Computed values

compound, case, functional, energy relative to the unstrained structure [meV atom⁻¹], average of the two in-plane principal stresses (tension taken as positive) [GPa]
wolframite-type ZnWO4, "biaxial ε_∥ = +1%, (100) plane", PBE, 1.483, 2.282